First-principles data

Calculations on Pb_Ti in a sheet of TiCl3 (titanous chloride) (x_Pb = 25%) with DFT (PBE) yield a net spin magnetisation per cell of 2 μ_B and a largest on-site spin moment of 0.685 μ_B.
Calculations on RuNiAl2 [P4/mmm] with RPBE (remark: doubtful: it includes the strain energy of another functional's geometry) yield an enthalpy of formation of -0.6 eV per atom.
Calculations on a 2D form of HfSSe [C2/m] (3 monolayers) with DFT (PBE) yield an electron affinity (EA) of 5.3 eV.
Calculations on Pb4HfSnSb2O13 [Cm] with DFT-LDA (remark: doubtful) yield a hole effective mass m_h* harmonically averaged over directions of 1.352 m₀.